In0.25Al0.625Ga0.125As/GaAs0.1875P0.1875Sb0.625, strained to InP (001) was studied in HSE06+SOC, where its CBO (GaAs0.1875P0.1875Sb0.625 − In0.25Al0.625Ga0.125As) equals -0.037 eV, its VBO (In0.25Al0.625Ga0.125As − GaAs0.1875P0.1875Sb0.625) equals -0.690 eV, its theoretical band gap of In0.25Al0.625Ga0.125As equals 1.577 eV and its theoretical band gap of GaAs0.1875P0.1875Sb0.625 equals 0.849 eV. In0.5625Al0.25Ga0.1875As/Al0.5625Ga0.4375As0.4375Sb0.5625, strained to InP (001) was studied in HSE06+SOC, where its CBO (Al0.5625Ga0.4375As0.4375Sb0.5625 − In0.5625Al0.25Ga0.1875As) equals 0.833 eV, its VBO (In0.5625Al0.25Ga0.1875As − Al0.5625Ga0.4375As0.4375Sb0.5625) equals -0.366 eV, its theoretical band gap of In0.5625Al0.25Ga0.1875As equals 0.981 eV and its theoretical band gap of Al0.5625Ga0.4375As0.4375Sb0.5625 equals 1.449 eV. GaAs0.6875Sb0.3125/In0.625Al0.375As on InP(001) was studied in HSE06+SOC, where its CBO (In0.625Al0.375As − GaAs0.6875Sb0.3125) equals 0.034 eV, its VBO (GaAs0.6875Sb0.3125 − In0.625Al0.375As) equals 0.486 eV, its theoretical band gap of GaAs0.6875Sb0.3125 equals 0.628 eV and its theoretical band gap of In0.625Al0.375As equals 1.149 eV. Within HSE06+SOC, InxGa1−xAs (x = 0.1875)/InxAl1−xP (x = 0.5), strained to GaAs (001) is found to have a CBO (In0.5Al0.5P − In0.1875Ga0.8125As) of 0.324 eV, a VBO (In0.1875Ga0.8125As − In0.5Al0.5P) of 0.841 eV, a theoretical band gap of In0.1875Ga0.8125As of 1.035 eV and a theoretical band gap of In0.5Al0.5P of 2.199 eV. Within HSE06+SOC, GaAs1−xPx (x = 0.5)/GaAs1−xSbx (x = 0.0625), strained to GaAs0.8125Sb0.1875 (001) is found to have a CBO (GaAs0.9375Sb0.0625 − GaAs0.5P0.5) of -0.340 eV, a VBO (GaAs0.5P0.5 − GaAs0.9375Sb0.0625) of -0.163 eV, a theoretical band gap of GaAs0.5P0.5 of 1.478 eV and a theoretical band gap of GaAs0.9375Sb0.0625 of 0.976 eV. Within HSE06+SOC, GaAs1−xPx (x = 0.0625)/GaAs1−xPx (x = 0.6875), strained to GaAs0.5P0.5 (001) is found to have a CBO (GaAs0.3125P0.6875 − GaAs0.9375P0.0625) of 0.137 eV, a VBO (GaAs0.9375P0.0625 − GaAs0.3125P0.6875) of 0.352 eV, a theoretical band gap of GaAs0.9375P0.0625 of 1.472 eV and a theoretical band gap of GaAs0.3125P0.6875 of 1.961 eV. Within HSE06+SOC, InAs1−xSbx (x = 0.75)/InxGa1−xSb (x = 0.6875), strained to In0.8125Ga0.1875Sb (001) (remark: a layer has next to no gap) is found to have a CBO (In0.6875Ga0.3125Sb − InAs0.25Sb0.75) of 0.213 eV, a VBO (InAs0.25Sb0.75 − In0.6875Ga0.3125Sb) of -0.110 eV, a theoretical band gap of InAs0.25Sb0.75 of -0.090 eV and a theoretical band gap of In0.6875Ga0.3125Sb of 0.013 eV. β-Al0.5Ga1.5O3/β-Al0.25In0.25Ga1.5O3 on β-Ga2O3(001) was studied in a dielectric-dependent hybrid+SOC, where its CBO (β-Al0.25In0.25Ga1.5O3 − β-Al0.5Ga1.5O3) equals -0.346 eV, its theoretical band gap of β-Al0.5Ga1.5O3 equals 5.391 eV and its theoretical band gap of β-Al0.25In0.25Ga1.5O3 equals 5.036 eV. Al0.5Ga0.5As0.625P0.375/InxAl1−xP (x = 0.375), strained to GaAs (001) was studied in HSE06+SOC, where its CBO (In0.375Al0.625P − Al0.5Ga0.5As0.625P0.375) equals -0.157 eV, its VBO (Al0.5Ga0.5As0.625P0.375 − In0.375Al0.625P) equals 0.420 eV, its theoretical band gap of Al0.5Ga0.5As0.625P0.375 equals 1.879 eV and its theoretical band gap of In0.375Al0.625P equals 2.141 eV. Hg0.5Mg0.5S0.8125Se0.1875/MgS1−xSex (x = 0.375), strained to InP (001) was studied in HSE06+SOC, where its CBO (MgS0.625Se0.375 − Hg0.5Mg0.5S0.8125Se0.1875) equals 1.447 eV, its VBO (Hg0.5Mg0.5S0.8125Se0.1875 − MgS0.625Se0.375) equals 0.518 eV, its theoretical band gap of Hg0.5Mg0.5S0.8125Se0.1875 equals 1.861 eV and its theoretical band gap of MgS0.625Se0.375 equals 3.826 eV. Within a dielectric-dependent hybrid+SOC, Ba0.5Ca0.5SnO3/Ba0.5Pb0.5HfO3 on Ba0.5Pb0.5HfO3(001) (remark: this method failed a lab check: barrier for electrons) is found to have a CBO (Ba0.5Pb0.5HfO3 − Ba0.5Ca0.5SnO3) of 1.879 eV. Within HSE06+SOC, Si/Si1−xGex (x = 0.65625), strained to Si0.78125Ge0.21875 (001) is found to have a CBO (Si0.34375Ge0.65625 − Si) of 0.374 eV, a VBO (Si − Si0.34375Ge0.65625) of -0.577 eV, a theoretical band gap of Si of 0.979 eV and a theoretical band gap of Si0.34375Ge0.65625 of 0.776 eV.